monoclinic hafnia, ($\mathrm{Ti_{Hf}}$ + $\mathrm{Lu_{Hf}}$) complex, charge 0, spin 1/2, about C1 symmetry, nucleus: Ti with 7 O at 1.82 to 2.24 Å, part of the defect, 2.08 Å from the atom with the most spin | DD-PBE0 on HSE06 geometries (remark: transition-metal guests' couplings missed their lab check; much of the isotropic part may be the PAW potential's error; the orbital term is left out, and may be large) | A$_{iso}$(⁴⁷Ti): 3.15 MHz